First-principles data

| Compound | Symmetry | Theory | Result |
|---|---|---|---|
| cesium tin oxide Cs2Sn2O3 | No. 62 | r2SCAN+rVV10 | elastic constant (C44) 24.3 GPa; elastic constant (C55) 6.8 GPa; elastic constant (C66) 3.4 GPa |
| rock-salt MgTe | - | r2SCAN+rVV10 | elastic constant (C11) 100 GPa; elastic constant (C12) 27.5 GPa; elastic constant (C44) 34.6 GPa |
| titanium fluoride TiF4 | No. 2 | r2SCAN+rVV10 | elastic constant (C45) -0.1 GPa; elastic constant (C46) 0.7 GPa; elastic constant (C56) -4.8 GPa |
| ordered Ta0.75Nb0.25 | No. 225 | r²SCAN | elastic constant (C11) 267 GPa; elastic constant (C12) 160 GPa; elastic constant (C44) 60.9 GPa |
| tantalum silicide Ta2Si | No. 62 | r²SCAN | elastic constant (C44) 141 GPa; elastic constant (C55) 108 GPa; elastic constant (C66) 173 GPa |
| titanium tantalum germanide TiTa2Ge6 | No. 21 | r²SCAN | elastic constant (C11) 302 GPa; elastic constant (C12) 57.9 GPa; elastic constant (C13) 67.4 GPa; elastic constant (C22) 296 GPa; elastic constant (C23) 75.0 GPa; elastic constant (C33) 385 GPa |
| Mg4Au5In intermetallic | No. 123 | r²SCAN | elastic constant (C11) 104 GPa; elastic constant (C12) 79.8 GPa; elastic constant (C13) 80.2 GPa; elastic constant (C33) 111 GPa; elastic constant (C66) 44.8 GPa |
| gold phosphide AuP | No. 74 | r²SCAN | elastic constant (C11) 114 GPa; elastic constant (C12) 34.3 GPa; elastic constant (C13) 16.0 GPa; elastic constant (C22) 316 GPa; elastic constant (C23) 106 GPa; elastic constant (C33) 40.6 GPa |